First-principles data

r2SCAN+U gives ClIMn (P-3m1) a calculated smallest direct gap of 2.68 eV. PBE predicts that ClNaO2 (C2/c) has a calculated smallest direct gap of 2.42 eV. HSE06 gives RbS (P63/mmc) a calculated smallest direct gap of 2.85 eV. r2SCAN+U predicts that Co2MgO6Sr (C2/c) has a calculated smallest direct gap of 1.62 eV. Measurements on LiSbZn (GaGeLi type, P63mc) find a density of 5.222 g/cm³. HSE06 gives LiSbZn (F-43m) a calculated smallest direct gap of 1.51 eV, a mass per unit volume of 5.00 g/cm³ and an E_hull (compound itself excluded from the hull) of -51 meV/atom. r2SCAN gives LiAlO2 (Pmmn) a calculated smallest direct gap of 7.32 eV. r2SCAN+rVV10 gives Bi2MnO3F3 (Pc) a calculated smallest direct gap of 1.28 eV. In the lab, Cl2V (P-3m1) shows a density of 3.09 g/cm³ (293 K). HSE06 gives 1T-Cl2V a calculated smallest direct gap of 4.35 eV and a mass per unit volume of 2.68 g/cm³. HSE06 gives AgH6P3 (I2_12_12_1) a calculated smallest direct gap of 2.88 eV. r2SCAN0 predicts that BF4Rb (I4_1/amd) has a calculated smallest direct gap of 11.56 eV, a mass per unit volume of 3.25 g/cm³ and an E_hull (compound itself excluded from the hull) of -310 meV/atom. r2SCAN gives Ca2CoNbO6 (P21/c) a calculated smallest direct gap of 1.51 eV. HSE06 predicts that C2CaO5 (R-3c) has a calculated smallest direct gap of 7.60 eV. r2SCAN+D4 gives PBr2Cl (P212121) a calculated smallest direct gap of 3.77 eV. HSE06 gives Cs3LiPb4 (Cmcm) a calculated smallest direct gap of 0.90 eV. r2SCAN gives K2O5PdTe (P2_1/m) a calculated smallest direct gap of 1.87 eV. r2SCAN predicts that K3FeO3 (C2/m) has a calculated smallest direct gap of 2.13 eV. r2SCAN gives Cr4OS5 (C2) a calculated smallest direct gap of 1.25 eV. HSE06 predicts that K5AgAs2 (P63/mmc) has a calculated smallest direct gap of 1.05 eV. HSE06 predicts that AlB4NO6 (P-6) has a calculated smallest direct gap of 6.99 eV. HSE06 predicts that IrS2Tl (R-3m) has a calculated smallest direct gap of 1.33 eV. HSE06 predicts that Be2BrCl3 (P2_1) has a calculated smallest direct gap of 7.31 eV, a mass per unit volume of 2.07 g/cm³ and an E_hull (compound itself excluded from the hull) of 13 meV/atom. HSE06 gives Cs4Pb2Sn3 (P2_1) a calculated smallest direct gap of 1.20 eV. r2SCANh predicts that Pb4Y3F17 (R-3) has a calculated smallest direct gap of 6.49 eV, a mass per unit volume of 7.09 g/cm³ and an E_hull (compound itself excluded from the hull) of -21 meV/atom. HSE06 gives Al2Ca2O5 (Pmc2_1) a calculated smallest direct gap of 5.10 eV. HSE06 predicts that IRhTe (P3m1) has a calculated smallest direct gap of 1.35 eV. PBEsol predicts that Na2FeRhO6 (R3) has a calculated smallest direct gap of 0.32 eV. HSE06 gives Li6Mg4O7 (R-3m) a calculated smallest direct gap of 6.39 eV. HSE06 gives CuAl2Se3Br (Cm) a calculated smallest direct gap of 2.50 eV. HSE06 predicts that LiLuO2 (Pnma) has a calculated smallest direct gap of 6.14 eV, a mass per unit volume of 7.56 g/cm³ and an E_hull (compound itself excluded from the hull) of -23 meV/atom. PBEsol gives Mg2FeH6 (Fm-3m) a calculated smallest direct gap of 1.80 eV. HSE06 predicts that Y(OH)S·H2O (Pmm2) has a calculated smallest direct gap of 4.33 eV. r2SCAN+U gives KNi2AsO6 (P312) a calculated smallest direct gap of 1.37 eV.